Computed values

DFT (r2SCAN) run on CaMg2Ga(100) surface (space group Cmcm, #63), top layer CaMg2Ga, then CaMg2Ga finished: out-of-plane displacement of outer gallium atoms (positive away from the slab centre) = -0.09 angstrom, out-of-plane displacement of outer magnesium atoms (positive away from the slab centre) = -0.12 angstrom, out-of-plane displacement of outer calcium atoms (positive away from the slab centre) = -0.07 angstrom